yttrium carbide Y$_3$C in Immm by DFT (PBEsol) -> volume per atom 24.6 A^3/atom
AuSnInSe3 in Cmcm by PET-OMat-S (machine-learned potential) -> volume per atom 26.8 A^3/atom
lanthanum gallium silicide La$_3$GaSi in P2$_1$/m by DFT (PBEsol) -> volume per atom 26.0 A^3/atom
Hg8N4I3Cl in P-3m1 by r2SCAN meta-GGA -> volume per atom 28.0 A^3/atom
Ag2CoIrTe4 in P2/m by MACE-MPA-0 (machine-learned potential) -> volume per atom 26.4 A^3/atom
Mg-La-Pd compound Mg$_2$LaPd$_2$ in I4/mmm by r2SCAN meta-GGA -> volume per atom 21.5 A^3/atom
Mn-Pd-Bi compound MnPd$_6$Bi in P4/mmm by PET-OMat-S (machine-learned potential) -> volume per atom 16.4 A^3/atom
Ba$_2$Al$_2$P$_2$O in I4/mmm by SevenNet-0 (machine-learned potential) (remark: doubtful: it relaxed to a cell whose proportions differ from the given one's by over 8%) -> volume per atom 25.9 A^3/atom
Pb$_5$SSe$_4$ in P$\bar{1}$ by DFT (PBEsol) -> volume per atom 27.8 A^3/atom
ScSbTe in I4/mmm by r²SCAN+D3(BJ) -> volume per atom 25.2 A^3/atom
hafnium molybdenum zirconium oxide HfMoZr$_6$O$_{16}$ in I222 by SevenNet-l3i5 (machine-learned potential) -> volume per atom 14.7 A^3/atom
Al$_4$SnSiSe$_2$ in I$\bar{4}$ by DFT (PBEsol) -> volume per atom 24.9 A^3/atom
Ag$_3$SiTe$_4$ in Pmn2$_1$ by PET-OMAD-S (machine-learned potential) -> volume per atom 29.5 A^3/atom
CdCl2SSn in Cmcm by rev-vdW-DF2 -> volume per atom 24.7 A^3/atom
In5Sn2Bi4 in P2/m by DFT (PBEsol) -> volume per atom 27.9 A^3/atom
Cd$_2$Si$_2$PAs$_3$ in C2 by DFT-LDA -> volume per atom 22.5 A^3/atom